Calculated properties

r2SCAN+rVV10 predicts that benzotriazole adsorbed on bare monoclinic ZrO2(-111) (coverage 0.75 per nm², intact) has an E_def,surf of 0.44 eV, an adsorbate contribution to the deformation energy of 0.08 eV, an adsorbate-slab interaction energy, excluding deformation energies of -2.23 eV and a nonlocal dispersion contribution to the adsorption energy of -0.53 eV.
DD-PBE0 on HSE06 geometries gives Cr on Si's site in 4H-SiC in P63mc (4H polytype, charge -2, spin 2, on the quasi-cubic site of Si, about C3v symmetry, nucleus: C with 3 Si at 1.81 to 1.83 Å and 1 Cr at 2.07 Å, 2.07 Å from the atom with the most spin, mean of 3 alike) an A_iso(¹³C) of -9.50 MHz, a ¹³C anisotropic hyperfine parameter b (A∥ = a + 2b) of -0.73 MHz and a Voronoi atomic spin population ρ of 0.025 electrons.
r²SCAN gives a B_Sc center in ordered Sc0.125Al0.875N in Cm (an ordered alloy) (remark: this charge state isn't settled) a Bader charge on B for defect charge state q = +2 of 2.24 e.
harmonic transition-state theory on rev-vdW-DF2 gives the reaction Rh(acac)(cod)* → Rh(CH3C(O)CHC(CH2)O)(cod)* + H* on Rh(111) precovered with 10.2 Si per nm² (1.57 nm² cell, acac: acetylacetonate, cod: 1,5-cyclooctadiene) (remark: this method missed its lab check on clean surfaces' barriers; the barrier may be far too high, as the path may not begin at the reactant's lowest pose; only an estimate, as no saddle converged; may be too fast, as any rise to the separated fragments isn't counted) a reactive sticking coefficient at 300 °C (log10) of 0.0.
ωB97M-V//r2SCAN+rVV10 predicts that tricarbonyl(trimethylenemethane)ruthenium adsorbed on a full inhibitor layer of trimethoxy(propyl)silane (bound by Si(nPr)(OMe)3 + H* → SiC5H13O2* + CH4O; 2.8 per nm²), less one molecule per cell, on amorphous SiO2 film surface with an areal OH density of 4.1/nm² (1.45 nm² cell) (remark: not checked against measurements; one patch of a glass that a learned potential made; the slab has a lower form) has an adsorption energy of the intact molecule, negative when bound of -0.88 eV.
HISS gives O interstitial in amorphous In-Ga-O (In:Ga = 2:1) (at a site where it rests at charge 0 as a peroxide ion, with O bonded to In at 2.10 Å, In at 2.12 Å, and O bonded to In at 2.27 Å, In at 2.33 Å, Fermi level at the conduction band minimum, against ½O2) (remark: a learned potential made the glass; not checked against measurements, and a related check on crystals missed; one site in one model) a formation energy in charge state 0 of 1.17 eV and a formation energy in charge state -2 of -1.24 eV.
r²SCAN predicts that an O atom (bonded to 4 In; 3.57 Å from the defect) at an O vacancy (charge +2; the missing O was bonded to 3 In; nearest metals In at 2.1 Å, In at 2.5 Å, In at 3.3 Å, In at 3.4 Å and In at 3.5 Å) in In2O3 with an amorphous structure (remark: not checked against measurements; a learned potential made the glass; includes a lasting rearrangement of the glass; without the cell's charged background, about 0.2 eV higher per unit of positive charge; with the core hole its sign may differ) has an O 1s binding energy shift in the initial-state approximation, relative to the O mean in the pristine film of 0.35 eV and an initial-state O 1s core-level binding energy shift relative to the same atom in the defect-free structure of 0.04 eV.
r²SCAN gives a Li_i center in LiAl (lithium aluminide) in Fd-3m (remark: not checked against measurements) an activation volume for migration of 1.8 Å^3, an attempt frequency from Vineyard theory of 2.8 THz and an absolute value of the saddle-point imaginary phonon frequency of 1.9 THz.
r2SCAN+rVV10 predicts that Mg and Hf co-doped wurtzite AlN (16.7% and 16.7% of cation sites, respectively) ((0001) film at -2% biaxial strain, one quasi-random Al32Mg8Hf8N48 cell) has a N effective coordination number of 3.8 and an average length of bonds to N of 1.924 Å.
ωB97X-D3(BJ) predicts that the reactant complex of the gas-phase insertion TiCpCl3 + SiH2 → Ti(SiH2Cl)CpCl2 (singlet) has a scissile Ti–Cl bond distance of 2.43 Å, a Ti–Cl Mayer BO (bond cleaved in the reaction) of 0.63, a Ti-Si bond distance (bond that forms during the reaction) of 3.05 Å, a MBO of the Ti–Si bond that forms in the reaction of 0.31, a Si-Cl bond distance (bond that forms during the reaction) of 2.24 Å and a MBO of the Si–Cl bond that forms in the reaction of 0.71.
HSE predicts that the O_i–O_i complex in alpha-aluminum oxide (in its lowest form at each charge) (remark: not checked against measurements) has a relaxation volume in charge state 0 of 25.1 Å^3, a biaxial strain coefficient of the formation energy, (001) plane, tensile strain positive, charge state q = 0 of -328 meV/%, a lowest slope of formation energy vs. tensile strain among defect orientations, uniaxial stress along [100], charge 0 of -128 meV/% and a dE_f/dε for uniaxial stress ∥ [100] (ε > 0 in tension, q = 0, max. over orientations) of -108 meV/%.
HSE06 on r2SCAN+rVV10 geometries gives layered hexagonal AlN co-doped with 4.17 cat% Li and 8.33 cat% Ti, held flat (stress-free, one quasi-random Al42Ti4Li2N48 cell) (remark: this method missed its lab check) a theoretical E_gap (counting any defect levels) of 2.70 eV.
rev-vdW-DF2 with spin-orbit coupling predicts that 4-layer MoSe2 with AbA BcB CaC AcA stacking (sites lettered from the bottom, anions in capitals) (remark: not checked against measurements) has a share of the CBM partial charge density in layer 1 from the bottom of 26 %, a share of the CBM partial charge density in layer 2 from the bottom of 39 %, a share of the CBM partial charge density in layer 3 from the bottom of 25 % and a share of the CBM partial charge density in layer 4 from the bottom of 9 %.
LAK + Boltzmann transport with a constant relaxation time gives hexagonal YPdAl (r2SCAN structure) (remark: the same calculation in r2SCAN missed its lab check on Hall coefficients for a constant mean free path; may not be converged; so anisotropic that a polycrystal's value can lie far from the mean) an ordinary Hall coefficient for B ∥ a and ωcτ ≪ 1 at 295 K (RH < 0 for electrons) of 1.97 ×10⁻¹⁰ m³/C, an ordinary Hall coefficient R0 in the low-field limit (T = 295 K, H ∥ c, negative for electrons) of 0.179 ×10⁻¹⁰ m³/C and a directional mean of the ordinary Hall coefficient for ωcτ ≪ 1 at 295 K (RH < 0 for electrons) of 1.38 ×10⁻¹⁰ m³/C.
transition-state theory on rev-vdW-DF2//r2SCAN+rVV10 gives the reaction BuPO3H2 → C4H10O3P* + H* (by C-H scission; BuPO3H2 = butylphosphonic acid) on clean Mo(110) (1.12 nm² cell, gas at 10 Pa) (remark: this method missed its lab check on sticking probabilities; assumes that the H is carried off; with estimated vibrations) a base-10 logarithm of the per-site net rate in s⁻¹ at 150 °C, assuming no competing reactions of 4.3, a base-10 logarithm of the per-site net rate in s⁻¹ at 250 °C, assuming no competing reactions of 4.3, a base-10 logarithm of the per-site net rate in s⁻¹ at 350 °C, assuming no competing reactions of 4.3 and a base-10 logarithm of the per-site net rate in s⁻¹ at 450 °C, assuming no competing reactions of 4.2.
ωB97M-V/SMD//B3LYP-D4 with 12 explicit outer waters gives aqueous-phase CH2O2 (singlet, protonated at carboxyl O; ligand, in any protonation state: formate) a mean total intrinsic atomic orbital (IAO) charge of the outer-shell waters of 0.03 e.